| Formula | System | Method | Remark | Result |
|---|---|---|---|---|
| Nb cluster of 3 atoms on the Si(111) surface, each top Si site bearing a single CH3 | lowest form found, unreacted with the surface | DFT-PBEsol | the same calculation in r2SCAN+rVV10 missed its lab check; rests on an intact structure that is metastable against reacting with the surface; the program warned about an electronic state | average energy per atom needed to remove all atoms of the cluster from the surface to vacuum as free atoms 3.75 eV |
| 6-atom Nb nanocluster on a single-layer 1T-PtSe2 nanosheet | lowest form found, unreacted with the surface | DFT-PBEsol | the same calculation in r2SCAN+rVV10 missed its lab check; a much lower form may have been missed; a larger cell may hold a lower, longer shape; rests on an intact structure that is metastable against reacting with the surface; the program warned about an electronic state; the flat form isn't level | average energy per atom needed to remove all atoms of the cluster from the surface to vacuum as free atoms 5.68 eV |
| a 2-atom Nb cluster on monolayer 1T-SnS2 | lowest form found, including any reaction with the surface | DFT-PBEsol | the same calculation in r2SCAN+rVV10 missed its lab check; it reacts with the surface, and a lower structure may well be missing; the program warned about an electronic state | average energy per atom needed to remove all atoms of the cluster from the surface to vacuum as free atoms 7.54 eV |
| Sb4 supported on trimethylsilylated α-cristobalite SiO2(101) with OSiMe3 and OH surface densities of 2.4 and 2.4 nm⁻², respectively | lowest form found, unreacted with the surface | DFT-PBEsol | the same calculation in r2SCAN+rVV10 missed its lab check; may include a change of the surface itself | average energy per atom needed to remove all atoms of the cluster from the surface to vacuum as free atoms 2.65 eV |
| Sn_6 on Mo(110)-(2×1)-O (0.5 ML, threefold hollow sites) | lowest form found, unreacted with the surface | DFT-PBEsol | the same calculation in r2SCAN+rVV10 missed its lab check; a larger cell may hold a lower, longer shape; rests on an intact structure that is metastable against reacting with the surface; the program warned about an electronic state | average energy per atom needed to remove all atoms of the cluster from the surface to vacuum as free atoms 3.68 eV |
| Sn5 cluster on freestanding monolayer MoS2 with one in 16 top S atoms missing | lowest form found, unreacted with the surface | r²SCAN+rVV10 | this method missed its lab check | average energy per atom needed to remove all atoms of the cluster from the surface to vacuum as free atoms 3.11 eV |
| Nb_3 cluster supported on a WS2 monolayer | lowest form found, unreacted with the surface | DFT-PBEsol | the same calculation in r2SCAN+rVV10 missed its lab check; the program warned about an electronic state; a cluster changed between flat and heaped in this method | average energy per atom needed to remove all atoms of the cluster from the surface to vacuum as free atoms 4.79 eV |
| Bi_3 on Ru(0001) with 1 ML of H in fcc hollows | lowest form found, unreacted with the surface | r²SCAN+rVV10 | this method missed its lab check | average energy per atom needed to remove all atoms of the cluster from the surface to vacuum as free atoms 2.87 eV |
| Sn_5 cluster supported on a MoTe2 monolayer | lowest form found, unreacted with the surface | DFT-PBEsol | the same calculation in r2SCAN+rVV10 missed its lab check; the program warned about an electronic state | average energy per atom needed to remove all atoms of the cluster from the surface to vacuum as free atoms 2.84 eV |
| Bi_5 on clean Ge(100)-p(2×2) with buckled dimers | lowest form found, unreacted with the surface | DFT-PBEsol | the same calculation in r2SCAN+rVV10 missed its lab check | average energy per atom needed to remove all atoms of the cluster from the surface to vacuum as free atoms 3.10 eV; fragmentation energy into adsorbed clusters of 3 and 2 atoms -0.13 eV |
| Nb_3/GaAs(110) (clean surface) | lowest form found, unreacted with the surface | DFT-PBEsol | the same calculation in r2SCAN+rVV10 missed its lab check; an atom lies within the surface; the program warned about an electronic state; the flat form isn't level | average energy per atom needed to remove all atoms of the cluster from the surface to vacuum as free atoms 6.50 eV |
| a 2-atom Sn cluster on bare wurtzite ZnO(10-10) | lowest form found, unreacted with the surface | r²SCAN+rVV10 | this method missed its lab check | average energy per atom needed to remove all atoms of the cluster from the surface to vacuum as free atoms 2.93 eV |
| Sb_5 on TiN(111):NH, with NH in all sites of the next N layer | lowest form found, unreacted with the surface | RPBE | the same calculation in r2SCAN+rVV10 missed its lab check; another search's cluster is lower in this method; an idealized termination | average energy per atom needed to remove all atoms of the cluster from the surface to vacuum as free atoms 2.00 eV; fragmentation energy into adsorbed clusters of 3 and 2 atoms 1.83 eV |
| adsorbed Sb2 cluster on fully H-capped 4H-SiC(0001) (one Si–H bond per top-layer Si) | lowest form found, unreacted with the surface | DFT-PBEsol | the same calculation in r2SCAN+rVV10 missed its lab check | average energy per atom needed to remove all atoms of the cluster from the surface to vacuum as free atoms 1.78 eV |